Relaxed structures from a DFT study of Ge on Si's site at the 90° Shockley partial in Si (Fd-3m)

They can include metastable forms and reference structures, such as a clean host or a free molecule. Learned potentials proposed many of the starting structures, and made any amorphous part.

The defect in the dipole's cell (GeSi575, charge +2), relaxed in r2SCAN:
576
Lattice="18.8433 -18.9121 -0.0004 21.0148 18.9121 -0.0003 0 0 15.3992" pbc="T T T"
Si 23.08 -12.991 0.047
Si 18.669 -12.201 0.043
Si 25.256 -12.158 0.037
Si 11.933 -9.84 0.034
Si 14.17 -9.043 0.001
Si 9.707 -5.787 0.049
Si 30.717 5.838 0.048
Si 26.258 9.061 0.001
Si 21.79 9.851 -0.002
Si 28.496 9.862 0.035
Si 15.17 12.17 0.036
Si 21.758 12.214 0.044
Si 17.346 13.001 0.046
Si 21.006 -16.151 0.108
Si 16.555 -15.347 0.096
Si 16.452 -12.985 0.051
Si 7.477 -6.653 0.055
Si 9.697 -3.372 0.07
Si 31.779 -2.88 0.128
Si 5.071 -2.749 0.113
Si 35.356 2.76 0.11
Si 8.648 2.894 0.131
Ge 30.725 3.384 0.071
Si 4.343 3.567 0.106
Si 32.953 6.676 0.053
Si 23.974 12.998 0.052
Si 17.241 15.356 0.105
Si 23.872 15.36 0.099
Si 19.422 16.162 0.108
Si 37.945 -0.391 0.2
Si 2.482 0.402 0.2
Si 4.739 -0.394 0.266
Si 35.688 0.404 0.266
Si 31.338 -0.601 0.535
Si 9.09 0.617 0.535
Si 29.065 -0.612 1.42
Si 11.36 0.626 1.422
Si 15.745 -0.396 1.685
Si 22.417 -0.382 1.747
Si 18.006 0.394 1.746
Si 24.678 0.408 1.685
Si 26.371 -5.921 1.838
Si 26.435 -3.582 1.799
Si 13.149 -3.473 1.823
Si 19.902 -3.537 1.822
Si 28.65 -2.894 1.781
Si 15.449 -2.742 1.815
Si 22.136 -2.733 1.81
Si 18.288 2.745 1.81
Si 24.97 2.754 1.818
Si 11.777 2.908 1.78
Si 20.523 3.55 1.82
Si 27.267 3.487 1.824
Si 13.991 3.595 1.797
Si 14.054 5.934 1.84
Si 15.292 -9.834 1.93
Si 21.945 -9.841 1.917
Si 28.52 -9.797 1.862
Si 17.524 -9.053 1.918
Si 24.142 -9.036 1.905
Si 30.739 -6.786 1.857
Si 17.559 -6.688 1.874
Si 24.165 -6.69 1.863
Si 13.085 -5.853 1.879
Si 19.791 -5.899 1.863
Si 20.635 5.912 1.865
Si 27.34 5.868 1.878
Si 16.26 6.702 1.861
Si 22.867 6.702 1.873
Si 9.686 6.799 1.858
Si 16.284 9.048 1.906
Si 22.903 9.067 1.919
Si 11.905 9.81 1.862
Si 25.134 9.849 1.931
Si 18.481 9.853 1.917
Si 17.692 -16.14 2.03
Si 19.894 -15.35 2.024
Si 13.089 -13.012 1.984
Si 19.782 -12.991 1.974
Si 15.316 -12.206 1.97
Si 21.982 -12.198 1.965
Si 10.815 -9.021 1.961
Si 10.828 -6.618 1.963
Si 32.919 -5.979 1.966
Si 6.322 -5.886 1.986
Si 32.857 -3.647 2.041
Si 6.247 -3.514 2.025
Si 34.99 -2.759 2.041
Si 8.469 -2.65 2.032
Si 5.438 2.767 2.042
Si 34.188 3.528 2.026
Si 7.57 3.659 2.042
Si 7.506 5.991 1.969
Si 29.595 6.642 1.965
Si 29.609 9.043 1.963
Si 18.444 12.21 1.966
Si 25.11 12.221 1.972
Si 20.644 13.003 1.975
Si 20.534 15.362 2.025
Si 22.735 16.152 2.032
Si 1.41 -0.399 2.119
Si 39.017 0.411 2.119
Si 31.977 2.65 2.061
Si 34.624 -0.413 2.215
Si 5.806 0.42 2.214
Si 8.086 -0.314 2.395
Si 32.344 0.315 2.402
Si 12.374 -0.307 3.416
Si 28.051 0.319 3.415
Si 25.757 -0.391 3.585
Si 14.668 0.404 3.586
Si 29.65 -3.745 3.732
Si 16.552 -3.537 3.746
Si 23.205 -3.525 3.739
Si 18.813 -2.75 3.743
Si 25.427 -2.735 3.715
Si 12.025 -2.648 3.74
Si 19.084 -0.397 3.678
Si 21.339 0.41 3.677
Si 14.999 2.748 3.715
Si 28.4 2.66 3.737
Si 21.61 2.762 3.744
Si 17.22 3.537 3.737
Si 23.869 3.551 3.747
Si 10.774 3.756 3.73
Si 18.636 -9.837 3.848
Si 25.225 -9.823 3.836
Si 20.852 -9.047 3.836
Si 27.423 -9.047 3.788
Si 14.197 -6.665 3.808
Si 20.885 -6.685 3.793
Si 27.425 -6.727 3.768
Si 29.646 -6.05 3.769
Si 16.451 -5.901 3.793
Si 23.099 -5.884 3.782
Si 17.327 5.896 3.783
Si 23.974 5.915 3.794
Si 10.779 6.061 3.772
Si 12.999 6.739 3.768
Si 19.541 6.698 3.793
Si 26.228 6.68 3.807
Si 13.002 9.06 3.79
Si 19.575 9.06 3.838
Si 15.201 9.835 3.834
Si 21.79 9.851 3.848
Si 16.559 -15.346 3.948
Si 16.452 -12.985 3.901
Si 23.08 -12.991 3.897
Si 18.669 -12.2 3.892
Si 25.256 -12.158 3.886
Si 11.929 -9.845 3.884
Si 14.167 -9.046 3.851
Si 7.477 -6.651 3.906
Si 9.707 -5.787 3.9
Si 9.697 -3.372 3.92
Si 30.729 3.385 3.925
Si 30.719 5.801 3.897
Si 32.949 6.668 3.903
Si 26.258 9.061 3.851
Si 28.495 9.864 3.887
Si 15.17 12.17 3.886
Si 21.758 12.214 3.894
Si 17.346 13.001 3.897
Si 23.974 12.998 3.902
Si 23.872 15.36 3.949
Si 21.005 -16.151 3.957
Si 31.779 -2.887 3.98
Si 5.071 -2.749 3.963
Si 35.361 2.761 3.963
Si 8.648 2.894 3.98
Si 4.343 3.566 3.955
Si 17.241 15.356 3.957
Si 19.422 16.162 3.959
Si 4.739 -0.394 4.115
Si 37.945 -0.391 4.05
Si 2.482 0.402 4.05
Si 35.689 0.405 4.117
Si 31.336 -0.611 4.388
Si 9.089 0.617 4.385
Si 29.064 -0.615 5.271
Si 11.36 0.625 5.272
Si 15.744 -0.396 5.535
Si 24.68 0.408 5.534
Si 26.433 -3.583 5.649
Si 28.648 -2.896 5.631
Si 22.418 -0.382 5.596
Si 18.006 0.394 5.596
Si 11.776 2.908 5.63
Si 13.991 3.595 5.646
Si 28.52 -9.798 5.712
Si 30.739 -6.786 5.706
Si 17.558 -6.688 5.723
Si 24.165 -6.691 5.713
Si 13.084 -5.854 5.729
Si 19.791 -5.899 5.713
Si 26.371 -5.921 5.688
Si 13.149 -3.474 5.672
Si 19.902 -3.537 5.672
Si 15.448 -2.742 5.665
Si 22.137 -2.733 5.66
Si 18.287 2.745 5.66
Si 24.977 2.754 5.664
Si 20.522 3.55 5.671
Si 27.277 3.487 5.669
Si 14.054 5.934 5.689
Si 20.635 5.911 5.715
Si 27.341 5.867 5.728
Si 16.26 6.702 5.711
Si 22.867 6.702 5.723
Si 9.686 6.798 5.707
Si 11.905 9.81 5.712
Si 13.089 -13.013 5.834
Si 19.782 -12.991 5.824
Si 15.316 -12.207 5.82
Si 21.982 -12.198 5.815
Si 15.292 -9.835 5.78
Si 21.945 -9.841 5.767
Si 17.523 -9.053 5.767
Si 10.814 -9.023 5.81
Si 24.142 -9.036 5.755
Si 10.828 -6.619 5.812
Si 32.92 -5.981 5.816
Si 6.321 -5.885 5.836
Si 7.506 5.991 5.819
Si 29.598 6.633 5.81
Si 16.283 9.048 5.755
Si 29.611 9.037 5.81
Si 22.902 9.066 5.769
Si 25.133 9.849 5.781
Si 18.481 9.853 5.767
Si 18.444 12.21 5.816
Si 25.11 12.221 5.822
Si 20.644 13.003 5.825
Si 17.694 -16.14 5.881
Si 19.895 -15.349 5.874
Si 32.857 -3.65 5.892
Si 6.247 -3.513 5.875
Si 34.988 -2.756 5.89
Si 8.468 -2.65 5.881
Si 31.958 2.661 5.883
Si 5.439 2.767 5.891
Si 34.18 3.526 5.872
Si 7.57 3.659 5.892
Si 20.534 15.362 5.875
Si 22.735 16.152 5.882
Si 1.41 -0.399 5.969
Si 39.018 0.411 5.969
Si 34.62 -0.408 6.064
Si 5.806 0.42 6.064
Si 8.086 -0.314 6.245
Si 32.339 0.324 6.246
Si 12.374 -0.307 7.266
Si 28.051 0.318 7.265
Si 25.757 -0.392 7.434
Si 14.667 0.404 7.436
Si 19.084 -0.397 7.527
Si 21.339 0.41 7.526
Si 27.423 -9.047 7.638
Si 20.884 -6.686 7.643
Si 27.426 -6.727 7.618
Si 29.646 -6.049 7.619
Si 16.451 -5.901 7.643
Si 23.099 -5.884 7.632
Si 29.651 -3.744 7.582
Si 16.552 -3.537 7.596
Si 23.205 -3.525 7.589
Si 18.813 -2.75 7.592
Si 25.427 -2.736 7.565
Si 12.025 -2.648 7.589
Si 14.998 2.748 7.564
Si 28.4 2.66 7.587
Si 21.612 2.762 7.592
Si 17.219 3.537 7.587
Si 23.873 3.55 7.594
Si 10.774 3.756 7.58
Si 17.326 5.896 7.632
Si 23.975 5.914 7.644
Si 10.778 6.061 7.622
Si 12.999 6.739 7.618
Si 19.541 6.698 7.643
Si 13.002 9.059 7.639
Si 23.08 -12.991 7.746
Si 18.669 -12.201 7.742
Si 25.256 -12.158 7.736
Si 11.929 -9.846 7.734
Si 18.636 -9.838 7.697
Si 25.225 -9.823 7.686
Si 14.167 -9.047 7.7
Si 20.851 -9.047 7.686
Si 14.197 -6.665 7.658
Si 9.707 -5.787 7.749
Si 30.718 5.801 7.747
Si 26.228 6.679 7.657
Si 19.575 9.06 7.688
Si 26.258 9.06 7.701
Si 15.201 9.834 7.684
Si 21.79 9.851 7.698
Si 28.497 9.86 7.734
Si 15.17 12.169 7.736
Si 21.757 12.214 7.744
Si 17.345 13.002 7.746
Si 21.007 -16.151 7.807
Si 16.556 -15.347 7.796
Si 16.452 -12.985 7.75
Si 7.477 -6.654 7.755
Si 9.697 -3.372 7.77
Si 31.778 -2.884 7.828
Si 5.071 -2.748 7.813
Si 35.356 2.761 7.81
Si 8.647 2.894 7.83
Si 30.729 3.385 7.768
Si 4.344 3.567 7.805
Si 32.948 6.668 7.753
Si 23.974 12.998 7.752
Si 17.24 15.358 7.805
Si 23.872 15.36 7.798
Si 19.421 16.163 7.808
Si 37.945 -0.39 7.899
Si 2.483 0.402 7.9
Si 4.739 -0.393 7.965
Si 35.688 0.405 7.966
Si 31.336 -0.606 8.235
Si 9.089 0.617 8.234
Si 29.064 -0.614 9.121
Si 11.36 0.626 9.122
Si 15.744 -0.396 9.385
Si 22.418 -0.382 9.446
Si 18.006 0.394 9.445
Si 24.68 0.408 9.383
Si 26.371 -5.921 9.538
Si 26.434 -3.582 9.498
Si 13.149 -3.474 9.522
Si 19.902 -3.537 9.521
Si 28.649 -2.896 9.481
Si 15.448 -2.742 9.515
Si 22.137 -2.733 9.51
Si 18.287 2.745 9.509
Si 24.977 2.754 9.514
Si 11.776 2.908 9.48
Si 20.522 3.55 9.519
Si 27.277 3.487 9.519
Si 13.991 3.595 9.496
Si 14.054 5.934 9.539
Si 15.292 -9.835 9.63
Si 21.945 -9.841 9.617
Si 28.52 -9.798 9.562
Si 17.523 -9.053 9.617
Si 24.142 -9.036 9.605
Si 30.739 -6.786 9.556
Si 17.558 -6.688 9.573
Si 24.165 -6.69 9.562
Si 13.084 -5.854 9.578
Si 19.791 -5.899 9.563
Si 20.635 5.911 9.564
Si 27.341 5.867 9.578
Si 16.26 6.702 9.561
Si 22.867 6.702 9.572
Si 9.686 6.798 9.557
Si 16.284 9.048 9.606
Si 22.902 9.067 9.618
Si 11.905 9.809 9.561
Si 25.133 9.849 9.63
Si 18.481 9.853 9.617
Si 17.694 -16.14 9.728
Si 19.895 -15.349 9.723
Si 13.089 -13.013 9.683
Si 19.782 -12.991 9.673
Si 15.316 -12.207 9.669
Si 21.983 -12.198 9.664
Si 10.815 -9.023 9.66
Si 10.828 -6.619 9.662
Si 32.919 -5.98 9.665
Si 6.322 -5.885 9.684
Si 32.857 -3.649 9.74
Si 6.247 -3.513 9.724
Si 34.988 -2.756 9.74
Si 8.469 -2.65 9.731
Si 31.958 2.661 9.726
Si 5.439 2.767 9.742
Si 34.18 3.526 9.721
Si 7.57 3.659 9.742
Si 7.506 5.991 9.668
Si 29.598 6.633 9.661
Si 29.611 9.037 9.66
Si 18.444 12.21 9.665
Si 25.11 12.221 9.671
Si 20.644 13.003 9.674
Si 20.534 15.362 9.725
Si 22.735 16.152 9.731
Si 1.41 -0.399 9.818
Si 39.018 0.411 9.818
Si 34.62 -0.408 9.914
Si 5.806 0.42 9.914
Si 8.086 -0.314 10.095
Si 32.339 0.325 10.095
Si 12.374 -0.307 11.116
Si 28.05 0.318 11.115
Si 25.756 -0.392 11.284
Si 14.668 0.404 11.286
Si 29.65 -3.745 11.432
Si 16.552 -3.537 11.446
Si 23.205 -3.525 11.439
Si 18.813 -2.75 11.442
Si 25.427 -2.735 11.414
Si 12.025 -2.647 11.439
Si 19.084 -0.397 11.377
Si 21.339 0.41 11.376
Si 14.999 2.748 11.414
Si 28.4 2.659 11.437
Si 21.61 2.763 11.441
Si 17.22 3.537 11.437
Si 23.869 3.551 11.442
Si 10.774 3.756 11.43
Si 18.636 -9.837 11.547
Si 25.225 -9.823 11.535
Si 20.852 -9.047 11.536
Si 27.423 -9.048 11.488
Si 14.197 -6.665 11.508
Si 20.885 -6.685 11.493
Si 27.425 -6.727 11.468
Si 29.646 -6.05 11.469
Si 16.451 -5.901 11.493
Si 23.099 -5.884 11.481
Si 17.327 5.896 11.482
Si 23.974 5.915 11.493
Si 10.779 6.061 11.472
Si 12.999 6.739 11.468
Si 19.541 6.698 11.492
Si 26.228 6.68 11.506
Si 13.002 9.06 11.489
Si 19.575 9.06 11.537
Si 15.201 9.835 11.534
Si 21.79 9.851 11.548
Si 16.56 -15.346 11.644
Si 16.452 -12.985 11.6
Si 23.08 -12.991 11.596
Si 18.669 -12.2 11.592
Si 25.256 -12.158 11.586
Si 11.929 -9.845 11.584
Si 14.167 -9.046 11.55
Si 7.477 -6.651 11.603
Si 9.707 -5.786 11.598
Si 9.697 -3.372 11.619
Si 30.73 3.384 11.612
Si 30.719 5.801 11.598
Si 32.949 6.668 11.602
Si 26.258 9.061 11.55
Si 28.496 9.864 11.582
Si 15.17 12.17 11.586
Si 21.758 12.214 11.593
Si 17.345 13.002 11.596
Si 23.974 12.998 11.602
Si 23.872 15.36 11.648
Si 21.005 -16.151 11.657
Si 31.778 -2.886 11.677
Si 5.071 -2.749 11.663
Si 37.945 -0.391 11.749
Si 2.482 0.402 11.75
Si 35.362 2.762 11.657
Si 8.648 2.894 11.68
Si 4.343 3.566 11.655
Si 17.241 15.357 11.654
Si 19.422 16.162 11.658
Si 4.739 -0.394 11.815
Si 35.69 0.405 11.815
Si 31.336 -0.609 12.083
Si 9.09 0.617 12.084
Si 29.063 -0.614 12.97
Si 11.36 0.626 12.972
Si 15.745 -0.396 13.235
Si 24.678 0.408 13.233
Si 26.434 -3.583 13.348
Si 28.649 -2.896 13.33
Si 22.417 -0.382 13.295
Si 18.006 0.394 13.295
Si 11.777 2.908 13.33
Si 13.991 3.595 13.346
Si 28.52 -9.797 13.411
Si 30.739 -6.786 13.406
Si 17.558 -6.688 13.423
Si 24.165 -6.691 13.412
Si 13.085 -5.853 13.428
Si 19.791 -5.899 13.413
Si 26.371 -5.921 13.388
Si 13.149 -3.473 13.372
Si 19.902 -3.537 13.371
Si 15.449 -2.742 13.365
Si 22.137 -2.733 13.359
Si 18.288 2.745 13.359
Si 24.971 2.755 13.361
Si 20.523 3.55 13.369
Si 27.268 3.488 13.364
Si 14.054 5.934 13.389
Si 20.635 5.912 13.414
Si 27.34 5.869 13.428
Si 16.261 6.702 13.411
Si 22.867 6.702 13.422
Si 9.687 6.799 13.407
Si 11.905 9.81 13.411
Si 13.089 -13.012 13.533
Si 19.782 -12.991 13.523
Si 15.316 -12.207 13.519
Si 21.983 -12.198 13.514
Si 15.292 -9.834 13.48
Si 21.945 -9.841 13.466
Si 17.524 -9.053 13.467
Si 10.815 -9.021 13.509
Si 24.142 -9.036 13.455
Si 10.828 -6.618 13.511
Si 32.919 -5.979 13.516
Si 6.322 -5.885 13.535
Si 7.506 5.991 13.518
Si 29.595 6.642 13.505
Si 16.284 9.048 13.455
Si 29.61 9.043 13.507
Si 22.903 9.067 13.468
Si 25.134 9.849 13.48
Si 18.481 9.853 13.466
Si 18.444 12.21 13.515
Si 25.11 12.221 13.521
Si 20.644 13.003 13.524
Si 17.692 -16.14 13.579
Si 19.894 -15.35 13.574
Si 32.857 -3.647 13.59
Si 6.247 -3.513 13.575
Si 34.99 -2.758 13.589
Si 8.469 -2.65 13.581
Si 31.975 2.649 13.553
Si 5.438 2.767 13.591
Si 34.187 3.527 13.567
Si 7.57 3.659 13.592
Si 20.534 15.362 13.575
Si 22.735 16.152 13.581
Si 1.41 -0.399 13.668
Si 39.017 0.411 13.668
Si 34.624 -0.411 13.762
Si 5.806 0.42 13.763
Si 8.086 -0.314 13.944
Si 32.345 0.32 13.94
Si 12.374 -0.307 14.965
Si 28.041 0.31 14.964
Si 25.75 -0.397 15.134
Si 14.668 0.404 15.136
Si 19.085 -0.397 15.227
Si 21.339 0.41 15.226
Si 27.424 -9.046 15.338
Si 20.884 -6.686 15.343
Si 27.426 -6.726 15.318
Si 29.647 -6.048 15.319
Si 16.452 -5.9 15.343
Si 23.098 -5.885 15.331
Si 29.652 -3.743 15.282
Si 16.553 -3.536 15.296
Si 23.203 -3.527 15.289
Si 18.813 -2.75 15.292
Si 25.424 -2.739 15.264
Si 12.025 -2.648 15.289
Si 28.361 2.649 15.285
Si 14.999 2.748 15.264
Si 21.612 2.763 15.292
Si 17.221 3.537 15.287
Si 23.872 3.551 15.294
Si 10.774 3.756 15.28
Si 17.327 5.896 15.332
Si 23.975 5.915 15.343
Si 10.779 6.061 15.321
Si 12.999 6.739 15.318
Si 19.541 6.698 15.342
Si 13.002 9.059 15.339
Si 18.636 -9.838 15.397
Si 25.225 -9.823 15.385
Si 20.851 -9.048 15.386
Si 14.199 -6.662 15.358
Si 26.228 6.681 15.357
Si 19.575 9.06 15.387
Si 15.201 9.834 15.384
